DFT results

- Ir2Cu2Pd [R-3m]: GGA-PBEsol wavenumber of the lowest-lying optical phonon at the Brillouin zone centre (negative if imaginary) 57.97 1/cm
- CsNaH2 [No. 160]: GGA-PBEsol average electron effective mass 0.40 mₑ
- Pb3Zn2S5 [No. 12]: GGA-PBEsol V/N 24 Å³/atom
- NiCu8 [No. 139]: r²SCAN formation energy 0.0 eV per atom
- Cs2CaMgF6 [No. 225]: r²SCAN average electron effective mass 0.44 mₑ
- Ti2ZrNi4Sb4 [No. 121], [100]–[001] shear strain: +1.5%: PET-OMat-S (machine-learned potential) (remark: without LO-TO splitting) highest Γ-point phonon frequency 262 1/cm
- Ta5Al [No. 65]: PET-MAD-S 1.6 (machine-learned potential) (remark: without LO-TO splitting) highest Γ-point phonon frequency 301 1/cm
- Nb3MoCN2 [No. 44]: r2SCAN+SOC V/N 12 Å³/atom
- TaSn [P213]: PET-OMAD-S (machine-learned potential) (remark: without LO-TO splitting) highest Γ-point phonon frequency 230 1/cm
- Co2NiAl3 [C2/m], -4.5% biaxial strain in the (001) plane: r²SCAN unit-cell parameter a 7.982 Å, b-axis lattice constant 3.629 Å, lattice parameter c 5.014 Å, density 6.304 g/cm3, average nearest-neighbor distance 2.369 Å, minimum first-shell distance around Co 2.372 Å
- HgBe3S2Se2 [No. 25]: HSE calculated minimum direct band gap 2.454 eV
- BeZnSe2 [Pna21], at 6 GPa: B1WC calculated band gap 3.8 eV
- Cd4S3Se [Pmm2]: SOGGA (remark: without LO-TO splitting) highest Γ-point phonon frequency 292 1/cm
- CsLiTe [No. 187]: GGA-PBEsol static refractive index n(0) averaged over directions 2.119
- PtMn [No. 221], fixed NiMn cell: r2SCAN+SOC magnetic moment per atom 2.2 Bohr magnetons per atom
- Sb3AsO4F4 [P1]: SevenNet-l3i5+D3(BJ) (machine-learned potential) (remark: doubtful: it relaxed to a cell whose proportions differ from the given one's by over 8%) formation energy -1.8 eV per atom
- PtCu2 [P-62m]: HSE V/N 14 Å³/atom
- CsKH2Br4 [No. 97]: LDA bulk modulus B 17 GPa
- SrCaBi2B2S8 [No. 8]: r²SCAN formation energy -1.0 eV per atom
- PdCu4Bi [No. 216]: r²SCAN (remark: without LO-TO splitting) highest Γ-point phonon frequency 293 1/cm
- NaAu2Cl3 [No. 139]: HSEsol calculated minimum direct band gap 3.205 eV
- W2C [No. 140]: r²SCAN V/N 12 Å³/atom
- Pb3CdS4 [No. 12]: GGA-PBEsol (remark: without LO-TO splitting) highest Γ-point phonon frequency 246 1/cm
- RbIn2 [No. 74]: r²SCAN formation energy -0.2 eV per atom